Calculations on Sn3Lu5O [P63/mcm] (spin-orbit: if heavy) with the Boltzmann equation for a metal (on r2SCAN's electron-phonon coupling, with PBEsol's spin-orbit correction) yield a phonon-limited electrical resistivity at 300 K of 95.34 μΩ cm, a minimum over directions of the phonon-limited resistivity ρ at 300 K (r2SCAN, with SOC correction if any) of 68.02 μΩ cm, a maximum-to-minimum directional resistivity ratio from r2SCAN with any spin-orbit coupling correction of 1.75, a 300 K mean free path of conduction electrons of 5.1 nm, an electron Drude lifetime τ_D at T = 300 K from r2SCAN, with spin–orbit correction if any of 14.6 fs and an electrical resistivity of a square nanowire 8 nm wide at 300 K (r2SCAN, with any SOC correction) of 90.8 μΩ cm.